## Σ3 (112) twin boundary in B20 CoSi
LDA + Landauer transport results
remark: the same calculation in r2SCAN missed its lab check on pure metals' clean boundaries; sensitive to the cell, as the crystal has few channels; its magnetic state is unsure
specific resistance: 19.9 fΩ m²
mean electron reflectivity: 61.2 %
Landauer–Büttiker conductance per unit area: 0.03069 ×10¹⁵ S/m²

## the Σ43 (556)[1-10] symmetric tilt grain boundary in bcc Ta
PBEsol + SOC + Landauer transport results
remark: the same calculation in r2SCAN missed its lab check; a lower structure may exist; may depend on the cell's size
specific resistance: 1.13 fΩ m²
mean electron reflectivity: 66.4 %
Landauer–Büttiker conductance per unit area: 0.5892 ×10¹⁵ S/m²

## Σ51 (551)[1-10] symmetric tilt grain boundary in rock-salt TaC
LAK + Landauer transport results
remark: the same calculation in r2SCAN missed its lab check on pure metals' clean boundaries
specific resistance: 0.860 fΩ m²
mean electron reflectivity: 48.6 %
Landauer–Büttiker conductance per unit area: 0.5648 ×10¹⁵ S/m²

## L12 Al3Sc(111) / Si-terminated fluorite NiSi2(111) junction, stacking from bottom to top, 3:7 coincidence cell, strain ≤ 0.3%, close-packed rows rotated by 11° from one crystal to the next
r2SCAN + Landauer transport results
remark: this method missed its lab check on sharp joins of pure metals; an idealized interface
specific resistance: 2.49 fΩ m²
⟨R⟩ for electrons incident from the bottom Al3Sc: 56.7 %
mean electron reflection probability, upper NiSi2 side: 59.7 %
Landauer–Büttiker conductance per unit area: 0.2332 ×10¹⁵ S/m²

## Al-terminated θ-CuAl2(110) / 4 atomic planes of hcp Ti(0001) / Al-terminated θ-CuAl2(110) junction, bottom-to-top order, commensurate at 1:3:1 surface unit cells, ≤3.7% strain, close-packed directions aligned
PBEsol + Landauer transport results
remark: the same calculation in r2SCAN missed its lab check on sharp joins of pure metals; an idealized interface; its magnetic state is unsure
specific resistance: 4.04 fΩ m²
mean electron reflectivity: 78.9 %
Landauer–Büttiker conductance per unit area: 0.1954 ×10¹⁵ S/m²

## C11b-MoSi2 (212) twin
LAK + Landauer transport results
remark: the same calculation in r2SCAN missed its lab check on pure metals' clean boundaries; sensitive to the cell, as the crystal has few channels
specific resistance: 13.9 fΩ m²
mean electron reflectivity: 60.9 %
Landauer–Büttiker conductance per unit area: 0.04386 ×10¹⁵ S/m²

## fcc Cu(111) / AlAu2-terminated P21/m AuAl(101) junction, stacking from bottom to top, 11:2 coincidence cell, strain ≤ 2.1%, close-packed rows rotated by 7° from one crystal to the next
PBEsol + SOC + Landauer transport results
remark: the same calculation in r2SCAN missed its lab check on sharp joins of pure metals; an idealized interface
specific resistance: 0.940 fΩ m²
electron reflection coefficient R (mean), bottom Cu side incidence: 60.3 %
mean electron reflection probability, upper AuAl side: 22.9 %
Landauer–Büttiker conductance per unit area: 0.4428 ×10¹⁵ S/m²

## hcp Ru(0001) / ~10 Å melt-quenched Ta2ON / hcp Ru(0001) junction, lowest-energy structure of 3 small-cell samples, stack written from bottom to top, close-packed directions parallel
LAK + Landauer transport results
remark: the same calculation in r2SCAN missed its lab check on sharp joins of pure metals; a learned potential made the glass
specific resistance: 6.76 fΩ m²
mean electron reflectivity: 92.0 %
Landauer–Büttiker conductance per unit area: 0.1361 ×10¹⁵ S/m²

## the Σ3 (44-5)/(-2-27)[1-10] asymmetric tilt grain boundary in CsCl-type RhAl
LAK + Landauer transport results
remark: the same calculation in r2SCAN missed its lab check on pure metals' clean boundaries; may not be converged
specific resistance: 4.50 fΩ m²
average electron reflection coefficient, incident from the (44-5) grain: 64.3 %
average electron reflection coefficient, incident from the (-2-27) grain: 66.4 %
Landauer–Büttiker conductance per unit area: 0.1452 ×10¹⁵ S/m²

## (012) twinning boundary in the MnP-type phase of NiSi
LAK + Landauer transport results
remark: the same calculation in r2SCAN missed its lab check on pure metals' clean boundaries
specific resistance: 1.66 fΩ m²
mean electron reflectivity: 46.9 %
Landauer–Büttiker conductance per unit area: 0.2829 ×10¹⁵ S/m²

## the asymmetric 35.4° grain boundary (1 -4 1)/(-11 -4 5) (Σ27) in fcc Cu
r2SCAN + Landauer transport results
remark: this method missed its lab check
specific resistance: 0.167 fΩ m²
mean electron reflectivity: 15.9 %
Landauer–Büttiker conductance per unit area: 0.9511 ×10¹⁵ S/m²

## Σ59 (7-13)[11-2] symmetric tilt grain boundary in rock-salt TiN
r2SCAN + Landauer transport results
remark: this method missed its lab check on pure metals' clean boundaries; may not be converged
specific resistance: 1.37 fΩ m²
mean electron reflectivity: 62.6 %
Landauer–Büttiker conductance per unit area: 0.4570 ×10¹⁵ S/m²

## Al substituting for Sc at the asymmetric 35.4° grain boundary (1 -4 1)/(-11 -4 5) (Σ27) in L12 Al3Sc, lowest-energy of the configurations sampled, 3.76 antisite atoms nm⁻²
LAK + Landauer transport results
remark: the same calculation in r2SCAN missed its lab check on pure metals' clean boundaries
specific resistance: 1.76 fΩ m²
average electron reflection coefficient, incident from the (1 -4 1) grain: 50.6 %
average electron reflection coefficient, incident from the (-11 -4 5) grain: 49.5 %
Landauer–Büttiker conductance per unit area: 0.2844 ×10¹⁵ S/m²

## Σ59 (553)[1-10] symmetric tilt grain boundary in bcc W
PBEsol + SOC + Landauer transport results
remark: the same calculation in r2SCAN missed its lab check
specific resistance: 1.72 fΩ m²
mean electron reflectivity: 57.4 %
Landauer–Büttiker conductance per unit area: 0.3340 ×10¹⁵ S/m²

## O at 3.2 atoms per nm² sandwiched by CsCl-type IrAl(110) on either side, from bottom to top, no twist between close-packed directions
LAK + Landauer transport results
remark: the same calculation in r2SCAN missed its lab check on sharp joins of pure metals; an idealized interface
specific resistance: 5.59 fΩ m²
mean electron reflectivity: 61.2 %
Landauer–Büttiker conductance per unit area: 0.1095 ×10¹⁵ S/m²

## asymmetric (1 0 1)/(4 3 -5) interface between Os2Al3-type Ru2Al3 grains misoriented by 44°
r2SCAN + Landauer transport results
remark: this method missed its lab check on pure metals' clean boundaries
specific resistance: 2.36 fΩ m²
average electron reflection coefficient, incident from the (1 0 1) grain: 52.5 %
average electron reflection coefficient, incident from the (4 3 -5) grain: 55.2 %
Landauer–Büttiker conductance per unit area: 0.2286 ×10¹⁵ S/m²